{"compound": "Zr5VC6", "space_group": "C2/m, No. 12", "method": "DFT-LDA", "remark": "doubtful: it includes the strain energy of another functional's geometry", "formation energy [eV/atom]": -0.8}
{"compound": "Lu2Co3NiSi4", "space_group": "Ibam, No. 72", "system": "Ibam site ordering, fraction of unlike pairs = 50%", "method": "r2SCAN+rVV10", "remark": "doubtful: it includes the strain energy of another functional's geometry", "formation energy [eV/atom]": -0.8}